Q: What does DFT-PBEsol give for rhombohedral ScInN2 (space group R-3m)?
A: The hole mass (harmonic mean over directions) is 0.401 m_e, the shear modulus (Hill average) is 110.2 GPa, the Young's modulus (Hill average) is 278.5 GPa, the elastic constant C11 is 384.6 GPa and the elastic constant C12 is 114.2 GPa.

Task: estimate the DFT-r2SCAN result for GeSb2S4 (space group R-3m) (remark: doubtful).
Answer: hole mass (harmonic mean over directions) 0.606 m_e

Q: What does DFT (LDA) give for Rb3GaP2O8 (space group C2/m) (remark: doubtful)?
A: The hole mass (harmonic mean over directions) is 2.165 m_e.

Task: estimate the DFT-r2SCAN result for monoclinic Tl3In2Cl2Br3 (space group Cm) (remark: doubtful).
Answer: hole mass (harmonic mean over directions) 0.439 m_e

Task: estimate the rVV10 result for monoclinic CdSnGeO2Br2 (space group Cm).
Answer: hole mass (harmonic mean over directions) 1.184 m_e and highest zone-centre vibration of the computed cell 464.1 cm⁻¹

Task: estimate the DFT-PBEsol result for tetragonal Ca3SbBrCl2 (space group P4/mmm).
Answer: hole mass (harmonic mean over directions) 0.329 m_e, shear modulus (Hill average) 21.97 GPa, Young's modulus (Hill average) 54.34 GPa, highest zone-centre vibration of the computed cell 265.8 cm⁻¹, energy of mixing from Ca3SbBr3 and Ca3SbCl3 in the Pm-3m structure 2.502 meV/atom and Poisson's ratio (Hill average) 0.237

Q: What does DFT-PBEsol give for cubic K2HfWO6 (space group Fm-3m) (remark: doubtful)?
A: The hole mass (harmonic mean over directions) is 1.562 m_e.

Q: What does DFT-r2SCAN give for Ba2NiPdO6 (space group P3m1) (remark: doubtful)?
A: The hole mass (harmonic mean over directions) is 2.210 m_e, the highest zone-centre vibration of the computed cell is 621.5 cm⁻¹ and the energy of mixing from BaNiO3 and BaPdO3 in the P63mc structure is 7.139 meV/atom.